How well do first-principles methods describe Tm(OH)3 (P63/m)?

Density: calculated: optB86b-vdW 6.36 g/cm³ | experiment: 6.28 g/cm³